r2SCAN ΔSCF on r2SCAN+rVV10 geometries run on pristine (101) facet of anatase TiO2, surface O atom (bonded to 3 Ti, and to Ta of the adsorbate; 0.5 Å below the adsorbate-free surface's top heavy atom) beside the adsorbed product of the step Ta(NMe2)5 → Ta(NMe2)4* + NMe2*, coverage 0.86 per nm² (remark: its lab check passed, but had no case like this; the product may have lower forms) finished: BE(O 1s) relative to E_vac of the surface prior to adsorption (single-line experimental calibration) = 535.88 eV, O 1s BE shift from the substrate signal = 0.29 eV, initial-state contribution to the substrate-referenced oxygen 1s binding-energy shift = 0.24 eV, ΔBE_final(O 1s) vs. substrate peak = 0.05 eV
HSE06 ΔSCF on r2SCAN+rVV10 geometries run on hydroxylated (-111) facet of m-HfO2 bearing 2.3 terminal and 2.3 bridging OH groups plus 2.3 adsorbed H2O per nm², O atom (bonded to C; accepting an H bond from O; one of 5 alike) of intact adsorbed Mo(CO)6, coverage 0.76 per nm² (remark: its lab check passed, but had no case like this) finished: BE(O 1s) relative to E_vac of the surface prior to adsorption (single-line experimental calibration) = 539.35 eV, O 1s BE shift from the substrate signal = 4.62 eV
PBEsol ΔSCF on r2SCAN+rVV10 geometries run on hydroxylated wurtzite ZnO(0001) (5.6 bridging OH/nm²), surface O atom (bonded to Zn, and to Si of the adsorbate; accepting an H bond from O; 0.6 Å above the adsorbate-free surface's top heavy atom) beside reacted SiH2Cl2 (split into ClH2Si (on O) and Cl (on Zn)), coverage 0.92 per nm² (remark: its lab check passed, but had no case like this; the slab has an unscreened polarization field; the slab's own field lowers the top's lines by roughly 0.2 eV against the substrate's; other products may be lower) finished: BE(O 1s) relative to E_vac of the surface prior to adsorption (single-line experimental calibration) = 534.07 eV, O 1s BE shift from the substrate signal = 0.54 eV
r2SCAN ΔSCF on r2SCAN+rVV10 geometries run on OH-terminated α-cristobalite SiO2(101) bearing 4.9 single Si–OH groups per square nanometer, surface O atom (bonded to Si, and to Zr of the adsorbate; 0.3 Å below the adsorbate-free surface's top heavy atom) beside the adsorbed product of the step O-Zr(NEtMe)3* + NH3 → O-Zr(NH2)(NEtMe)2* + HNEtMe (earlier: Zr(NEtMe)4 binds at O-H and loses NEtMe as HNEtMe), coverage 0.61 per nm² (remark: its lab check passed, but had no case like this; the product may have lower forms) finished: BE(O 1s) relative to E_vac of the surface prior to adsorption (single-line experimental calibration) = 536.24 eV, O 1s BE shift from the substrate signal = -1.74 eV, initial-state contribution to the substrate-referenced oxygen 1s binding-energy shift = -1.00 eV, ΔBE_final(O 1s) vs. substrate peak = -0.74 eV